First-principles data

O-terminated diamond(110)/zinc interface | r2SCAN | interfacial energy per unit area (γ$_{int}$): 0.57 J/m^2
gadolinium oxide (110) deposited on dysprosium oxide (110) | r2SCAN+rVV10 | ideal work of separation: 3.12 J/m^2 | minimum interfacial distance: 2.25 angstrom | interface dipole barrier: -0.34 eV
calcium hydride (011) deposited on aluminum arsenide (110) | r2SCAN+rVV10 | ideal work of separation: 1.62 J/m^2 | minimum interfacial distance: 1.71 angstrom | interface dipole barrier: -1.72 eV
F-43m InP(110) on F-43m GaSb(110) | r2SCAN+rVV10 | E$_v$(InP) - E$_v$(GaSb): -1.00 eV
Ti$_8$C$_5$(0001) deposited on SrTa$_4$O$_{11}$(11$\bar{2}$0) | r2SCAN+rVV10 | minimum interfacial distance: 1.90 angstrom | interface dipole barrier: 0.17 eV
CoSn2 on In2AsP(001) | r2SCAN | interfacial energy per unit area (γ$_{int}$): 0.63 J/m^2
Bi$_2$Se$_3$O$_{10}$(11$\bar{1}$) on top of GST124(0001) | r2SCAN+rVV10 with HSE06 band edges | E$_v$(Bi$_2$Se$_3$O$_{10}$) - E$_v$(GeSb$_2$Te$_4$): -3.49 eV
vanadium phosphide (10$\bar{1}$0) deposited on ScAlN$_2$(100) [wurtzite (11-20)] | r2SCAN+rVV10 | minimum interfacial distance: 1.78 angstrom | interface dipole barrier: 0.67 eV
cadmium tin arsenide (110) deposited on beryllium sulfide (110) | r2SCAN+rVV10 | ideal work of separation: 0.28 J/m^2 | minimum interfacial distance: 2.33 angstrom | interface dipole barrier: -0.50 eV
CuMnAs(001) deposited on cubic lanthanum aluminate (100) | r2SCAN+rVV10 | minimum interfacial distance: 2.01 angstrom | interface dipole barrier: 1.09 eV
SiGe(110) on top of calcium cyanamide (11$\bar{2}$0) | r2SCAN+rVV10 with HSE06 band edges | E$_v$(SiGe) - E$_v$(CaCN$_2$): 2.40 eV | E$_c$(SiGe) - E$_c$(CaCN$_2$): -1.44 eV
calcium zirconate (010) deposited on copper(100) | r2SCAN+rVV10 (remark: an idealized interface; this method failed its lab check) | frozen-ion inverse interfacial capacitance: -0.9 m²/F | ΔEOT (frozen ions): -0.3 angstrom
CdW deposited on a-HfO$_2$ | r2SCAN (remark: a learned potential made the glass) | work function of the metal surface exposed by separating the interface: 3.979 eV | unrelaxed W$_{sep}$: 0.887 J/m^2
P42/mnm FeGa3(101) on P-4m2 InGaSb2(112) [zincblende (110)] | r2SCAN+rVV10 with HSE06 band edges | E$_v$(FeGa$_3$) - E$_v$(InGaSb$_2$): -0.32 eV | E$_c$(FeGa$_3$) - E$_c$(InGaSb$_2$): 0.49 eV
AlGaN$_2$(000$\bar{1}$)/tantalum disilicide interface | r2SCAN | interfacial energy per unit area (γ$_{int}$): 1.64 J/m^2
Os$_3$Al deposited on a-SiO$_2$ | r2SCAN with HSE06 band edges (remark: a learned potential made the glass; doubtful) | φ$_{Bp}$: 4.996 eV
P63/mcm Y5Ge3(0001) on P-3m1 Ge2Sb2Te5(0001) | r2SCAN+rVV10 with HSE06 band edges (remark: this method failed a lab check: a barrier's change between two metals on one substrate) | φ$_{Bn}$: 0.28 eV | φ$_{Bp}$: 0.05 eV
silver gallium telluride (110) on top of silver indium selenide (110) | r2SCAN+rVV10 with HSE06 band edges (remark: not checked against measurements) | E$_v$(AgGaTe$_2$) - E$_v$(AgInSe$_2$): 0.57 eV | E$_c$(AgGaTe$_2$) - E$_c$(AgInSe$_2$): 0.74 eV
magnesium(0001) deposited on cadmium silicon arsenide (110) | r2SCAN+rVV10 (remark: this method failed a lab check: work of separation) | ideal work of separation: 1.04 J/m^2
Ia-3 La2O3(110) on F-43m CdS(110) | r2SCAN+rVV10 with HSE06 band edges | E$_v$(La$_2$O$_3$) - E$_v$(CdS): -0.93 eV | E$_c$(La$_2$O$_3$) - E$_c$(CdS): 1.87 eV
gold(100) deposited on calcium zirconate (010) | r2SCAN+rVV10 | minimum interfacial distance: 2.33 angstrom | interface dipole barrier: 1.06 eV
crystalline Ru$_3$Zr deposited on a-ZrO$_2$, with 2 interfacial O atoms per nm² | r2SCAN (remark: a learned potential made the glass; this method failed its lab check) | EWF: 4.242 eV
interface between gold(111) and Hf-terminated orthorhombic perovskite-structured strontium hafnate (101) | r2SCAN+rVV10 with HSE06 band edges | φ$_{Bn}$: 3.32 eV
cadmium germanium arsenide (110) on top of cadmium silicon arsenide (110) | r2SCAN+rVV10 (remark: not checked against measurements) | E$_v$(CdGeAs$_2$) - E$_v$(CdSiAs$_2$): 0.23 eV | E$_c$(CdGeAs$_2$) - E$_c$(CdSiAs$_2$): -0.76 eV